DFT results

| Formula | System | Method | Remark | Result |
|---|---|---|---|---|
| gaseous CrO2(SiH3)Cl | - | ωB97X-D3(BJ) | a species has a lower, rearranged form | dipole moment 2.05 D |
| isolated system of one neutral magnesium atom and one neutral rhenium atom | lowest state found, positive when the dipole vector (− to +) points toward Re | scalar-relativistic r2SCAN | - | dipole moment (0.25 Å apart) 2.00 D; dipole moment (0.3 Å apart) 0.84 D; dipole moment (0.35 Å apart) 0.56 D; dipole moment (0.4 Å apart) -0.19 D; dipole moment (0.45 Å apart) 2.77 D; dipole moment (0.5 Å apart) -0.04 D |
| gaseous Ir(C2H5)(CO)3 | - | ωB97X-D3(BJ) | - | dipole moment 0.26 D |
| gaseous MoH(BH2O)F4 | - | ωB97X-D3(BJ) | a species has a lower, rearranged form | dipole moment 2.05 D |
| isolated system of one neutral strontium atom and one neutral antimony atom | lowest state found, positive when the dipole vector (− to +) points toward Sb | scalar-relativistic r2SCAN | - | dipole moment (1.3 Å apart) -5.54 D; dipole moment (1.4 Å apart) -1.91 D; dipole moment (1.5 Å apart) -1.97 D; dipole moment (1.6 Å apart) -1.90 D; dipole moment (1.8 Å apart) -2.03 D; dipole moment (2 Å apart) -4.43 D |
| isolated system of one neutral beryllium atom and one neutral bismuth atom | lowest state found, positive when the dipole vector (− to +) points toward Bi | scalar-relativistic r2SCAN | - | dipole moment (0.15 Å apart) 2.62 D; dipole moment (0.2 Å apart) 2.91 D; dipole moment (0.25 Å apart) 3.23 D; dipole moment (0.3 Å apart) 3.16 D; dipole moment (0.35 Å apart) 1.47 D; dipole moment (0.4 Å apart) -0.26 D |
| gaseous Pb(OH)3 | name: trihydroxolead | ωB97M-V without VV10//ωB97X-D3(BJ) | - | dipole moment 1.85 D |
| gaseous Ga(iPrCp)3 | - | PBE0-D3(BJ) | - | dipole moment 0.58 D; HOMO energy -5.97 eV; calculated HOMO-LUMO gap 5.30 eV; zero-point energy 1322.3 kJ/mol; standard entropy at 298 K 734 J/(mol K); harmonic wavenumber of the strongest infrared band 878 cm-1 |
| isolated system of one neutral phosphorus atom and one neutral thallium atom | lowest state found, positive when the dipole vector (− to +) points toward Tl | scalar-relativistic r2SCAN | - | dipole moment (1.2 Å apart) 1.15 D; dipole moment (1.3 Å apart) 1.39 D; dipole moment (1.4 Å apart) 1.65 D; dipole moment (1.5 Å apart) 1.93 D; dipole moment (1.6 Å apart) 2.21 D; dipole moment (1.8 Å apart) 2.74 D |
| isolated system of one neutral scandium atom and one neutral lutetium atom | lowest state found, positive when the dipole vector (− to +) points toward Lu | scalar-relativistic r2SCAN | - | dipole moment (0.3 Å apart) 0.60 D; dipole moment (0.35 Å apart) -0.17 D; dipole moment (0.4 Å apart) 0.08 D; dipole moment (0.45 Å apart) -0.04 D; dipole moment (0.5 Å apart) -0.23 D; dipole moment (0.6 Å apart) -0.17 D |
| gaseous ZnEt(iPr) | name: ethyl(isopropyl)zinc | ωB97M-V without VV10//ωB97X-D3(BJ) | - | dipole moment 0.30 D |
| gaseous SiF4 | - | PBE0-D3(BJ) | - | dipole moment 0.00 D; HOMO energy -12.80 eV; calculated HOMO-LUMO gap 12.28 eV; zero-point energy 33.0 kJ/mol; standard entropy at 298 K 284 J/(mol K); harmonic wavenumber of the strongest infrared band 1026 cm-1 |
| gaseous V(NEtMe)3 | name: tris(ethylmethylamido)vanadium | ωB97M-V without VV10//ωB97X-D3(BJ) | - | dipole moment 0.86 D |
| gaseous SiF2(SH) | name: difluoro(sulfanyl)silicon | ωB97M-V without VV10//ωB97X-D3(BJ) | - | dipole moment 1.75 D |
| gaseous SiCl2(OCH3)(CH2CH2CH3) | - | ωB97X-D3(BJ) | - | dipole moment 1.22 D |
| gaseous SO2I2 | name: diiododioxosulfur | ωB97M-V without VV10//ωB97X-D3(BJ) | - | dipole moment 2.76 D |
| gaseous Ge(OEt)4 | name: tetraethoxygermane | ωB97M-V without VV10//ωB97X-D3(BJ) | - | dipole moment 0.03 D |
| isolated system of one neutral zinc atom and one neutral hafnium atom | lowest state found, positive when the dipole vector (− to +) points toward Hf | scalar-relativistic r2SCAN | - | dipole moment (0.8 Å apart) 4.15 D; dipole moment (0.9 Å apart) 4.27 D; dipole moment (1 Å apart) 4.47 D; dipole moment (1.1 Å apart) 4.56 D; dipole moment (1.2 Å apart) 2.56 D; dipole moment (1.3 Å apart) 2.60 D |
| gaseous Al(CH3CH(CH2)CH3)2(N(CH3)2) | - | PBE0-D3(BJ) | - | dipole moment 0.28 D; HOMO energy -6.12 eV; calculated HOMO-LUMO gap 5.82 eV; zero-point energy 853.2 kJ/mol; standard entropy at 298 K 553 J/(mol K) |
| gaseous SiMe2Et | name: ethyldimethylsilicon | ωB97M-V without VV10//ωB97X-D3(BJ) | - | dipole moment 0.67 D |
| gaseous IrH2(C2H4)Cp | - | ωB97X-D3(BJ) | - | dipole moment 2.05 D |
| gaseous GaHEt2 | - | PBE0-D3(BJ) | - | dipole moment 0.68 D; HOMO energy -7.02 eV; calculated HOMO-LUMO gap 6.04 eV; zero-point energy 355.6 kJ/mol; standard entropy at 298 K 382 J/(mol K); harmonic wavenumber of the strongest infrared band 1919 cm-1 |
| gaseous CuMe | name: methylcopper | ωB97M-V without VV10//ωB97X-D3(BJ) | - | dipole moment 2.22 D |
| gaseous Rh(EtCp)(cod) | cod: 1,5-cyclooctadiene | PBE0-D3(BJ) | - | dipole moment 0.45 D; HOMO energy -5.37 eV; calculated HOMO-LUMO gap 5.14 eV; zero-point energy 850.2 kJ/mol; standard entropy at 298 K 506 J/(mol K) |